{"formula": "amorphous InGaZnO_x (In/Ga/Zn molar ratio 3/1/2)", "case": "In atom (bonded to 5 O and 1 H; to 6 O without the defect; 2.29 Å from the defect) at an O vacancy holding two H (charge +2; as one H on metal and a hydroxyl; the missing O was bonded to 2 In and 1 Ga; nearest metals In at 2.1 Å, In at 2.4 Å, Ga at 2.4 Å, Ga at 3.2 Å and Zn at 3.5 Å)", "xc": "r2SCAN meta-GGA", "remark": "such values missed their lab check, which had only other elements; a learned potential made the glass", "QCC C_Q for In-115 [MHz]": -218, "η_Q": 0.62}
{"formula": "gas-phase reaction Hf(iPr)Cl3 → HfHCl3 + propene", "xc": "transition-state theory on ωB97M-V//PBE0-D3(BJ)", "remark": "not checked against measurements", "log10 k∞ (s⁻¹) at 200 °C": -1.5, "log10 k∞ (s⁻¹) at 300 °C": 1.1, "log10 k∞ (s⁻¹) at 400 °C": 2.9}
{"formula": "gas-phase reaction MoO2Br2 + SiH3OSiOSiH3 → MoO2(SiBr(OSiH3)2)Br", "case": "second reactant: a molecular model of a twofold Si, which is a silylene; surface modeled: silica", "xc": "transition-state theory with Eckart tunneling on r2SCAN-D4//ωB97X-D3(BJ)", "remark": "not checked against measurements; in ωB97M-V at 300 °C it's limited by collisions, so only an upper bound; overstated, as the saddle lies below the reactants", "log₁₀[k_∞(100 °C)/(cm³ molec⁻¹ s⁻¹)]": -9.6, "log₁₀[k_∞(200 °C)/(cm³ molec⁻¹ s⁻¹)]": -9.6, "log₁₀[k_∞(300 °C)/(cm³ molec⁻¹ s⁻¹)]": -9.5, "log₁₀[k_∞(400 °C)/(cm³ molec⁻¹ s⁻¹)]": -9.5}
{"formula": "La-doped anatase TiO₂ with 2 La on the Ti sublattice and 2 H at interstitial sites per 8 f.u.", "case": "lowest-energy configuration found, relaxed to zero stress, space group P1̄, parent anatase axes with a ≤ b", "xc": "DFT (PBEsol)", "remark": "the same calculation in PBEsol on the r2SCAN+rVV10 structure missed its lab check; the anatase cell is partly reconstructed", "high-frequency dielectric constant along a": 5.51, "ion-clamped dielectric constant along b": 5.13, "high-frequency relative permittivity parallel to the c axis": 4.90}